Formula  Space group  System  Method  Result
MoOCl3  P21/c  Ta substituting for Mo, 1 in 8  r2SCAN+rVV10  total magnetization of the cell 7 μ_B; maximum local spin moment 0.453 μ_B
Ti2CN  P-1  -  r2SCAN  lattice constant a 3.026 Å; cell length b 5.240 Å; length of lattice vector c 7.999 Å
AuAsTe  Cm  (010) surface, 4.0 Å film  PET-OMAD-S (machine-learned potential)  surface energy 0.39 J m⁻²
Zr₂S  P-3m1, #164  (11-20) surface plane, d_slab = 7.0 Å  r2SCAN  computed band-gap energy 0.00 eV